{"formula": "La₂Ni₄PtAs₃", "sg": "#115", "xc": "r²SCAN", "states at Fermi level with spin-orbit coupling [per eV per atom]": 0.72}
{"formula": "potassium hexafluorophosphate", "sg": "#225", "xc": "r²SCAN", "energy above hull [meV/atom]": 32, "cohesive energy [eV/atom]": 4.18, "density [g/cm³]": 1.99, "expt.": "KPF6 (α, cubic, Pa-3): density 2.591 g/cm³"}
{"formula": "Mn₂Ti₃O₈", "sg": "#12", "xc": "r2SCAN+U shifted to the HSE06 gap", "refractive index at long wavelengths": 2.21, "electronic permittivity": 4.87, "refractive index at 589 nm": 2.30, "birefringence at long wavelengths": 0.109, "birefringence at 589 nm": 0.122, "Abbe number": 17}
{"formula": "Rb₂ZnH₄", "sg": "#62", "xc": "r²SCAN", "field gradient Vzz (Zn) [×10²¹ V/m²]": 0.69, "field gradient's asymmetry (Zn)": 0.54, "quadrupole coupling size (Zn) [MHz]": 2.04, "highest NQR line (Zn) [MHz]": 0.582}